Simulation summary

cubic Y2O3 (space group Ia-3), Al on Y's site next to Ca on Y's site, charge 0, spin 1/2, on the Y site with 6 O at a mean 2.28 Å and the Y site with 6 O at a mean 2.28 Å, about C1 symmetry, nucleus: Y with 6 O at 2.22 to 2.40 Å, 2.22 Å from the atom with the most spin; r2SCAN on HSE06 geometries (remark: a lower, rearranged state exists; the isotropic part lacks core polarization); isotropic HFCC of ⁸⁹Y: 9.12 MHz; ⁸⁹Y dipolar hyperfine coupling constant T (A∥ = A$_{iso}$ + 2T): 0.23 MHz